{"compound": "monoclinic ZrHfO4", "space_group": "Pc", "system": "Si_Hf center, polar orthorhombic phase, Hf and Zr in alternate (001) planes, charge +1, spin 1/2, about C1 symmetry, nucleus: Zr with 7 O at 2.03 to 2.27 Å, 3.73 Å from the atom with the most spin", "method": "DD-PBE0 on HSE06 geometries", "remark": "the isotropic part lacks core polarization", "anisotropic component (A∥ − A_iso)/2 of the ⁹¹Zr hyperfine tensor [MHz]": -0.40}
{"compound": "baddeleyite (ZrO2)", "system": "V_O–N_O, charge 0, spin 1/2, on the O site with 4 Zr at a mean 2.21 Å and the O site with 3 Zr at a mean 2.09 Å, about C1 symmetry, nucleus: Zr with 6 O at 2.08 to 2.28 Å and 1 N at 2.21 Å, 6.23 Å from the atom with the most spin", "method": "HSE06", "remark": "hardly checked against measurements for such a metal; the orbital term is left out, and may be large; the isotropic part lacks core polarization", "anisotropic component (A∥ − A_iso)/2 of the ⁹¹Zr hyperfine tensor [MHz]": -0.90}